DFT results

HSE06 ΔSCF on r2SCAN geometries run on Ga₂O₃ in the amorphous state, Ga atom (with a share of the trapped electrons; neighbours O at 1.86, 1.92 and 1.94 Å; nearest metal Ga at 2.41 Å; 2.48 Å from the defect) at interstitial H (charge -1; as a hydroxyl; nearest metals Ga at 2.5 Å, Ga at 2.6 Å, Ga at 2.6 Å, Ga at 2.7 Å and Ga at 3.0 Å) (remark: not checked against measurements; a learned potential made the glass; metals trap two of the electrons, and in HSE06 such forms are almost never as stable as charge +1; without the cell's charged background, about 0.2 eV higher per unit of positive charge) finished: Ga 2p BE shift vs. mean Ga BE of the defect-free film = -0.46 eV